Crystal & Space group & Theory & Result \\
\hline
Ba1 Rh2 Si1 & Pmmn, No. 59 & r²SCAN & CIELAB lightness L* 76; colour parameter a* -2; b* (CIELAB color) 4; C* value in CIELAB color space 5 \\
Ca2 Ir3 O8 & R3̄m, No. 166 & r²SCAN & R at λ = 450 nm 16 %; R at λ = 550 nm 11 %; R at λ = 633 nm 6 %; R at λ = 650 nm 5 % \\
η-carbide W₄Fe₂C & - & r²SCAN & PDOS(E_F) of tungsten 5d orbitals per eV per atom of W 0.53; PDOS(E_F) of iron 3d orbitals per eV per atom of Fe 0.68; PDOS(E_F) of carbon 2p orbitals per eV per atom of C 0.095 \\
Ag1 Au2 Mg2 Sc2 Zn1 & P4̄m2, No. 115 & r²SCAN & Sc–Au nearest-neighbor distance 2.85 angstrom; Sc–Zn nearest-neighbor distance 2.85 angstrom; Mg–Ag nearest-neighbor distance 2.87 angstrom; Mg–Au nearest-neighbor distance 2.87 angstrom \\